Simulation summary

crystal  system  functional  remark  isotropic hyperfine coupling a_iso of gallium-69 [MHz]  gallium-69 principal hyperfine value of least magnitude [MHz]  intermediate-magnitude principal value of the ⁶⁹Ga hyperfine tensor [MHz]  principal value of A(⁶⁹Ga) with the largest magnitude [MHz]
amorphous oxide with a metal composition of In:Ga:Zn = 1:1:2  Ga atom (neighbours O at 1.84, 1.85 and 1.93 Å; nearest metal Ga at 2.99 Å; 1.6 Å from the defect) with the most spin in its sphere at an O vacancy (charge +1; the missing O was bonded to 1 In, 1 Ga and 1 Zn; nearest metals Ga at 1.6 Å, In at 2.0 Å, Zn at 2.4 Å, Zn at 3.2 Å and Zn at 3.3 Å)  r2SCAN  not checked against measurements; a learned potential made the glass; this method's Ga and In couplings were 30 to 70% too small in two measured radicals; the isotropic part lacks core polarization; this form is never the stable one in HSE06  1889  1821  1824  2022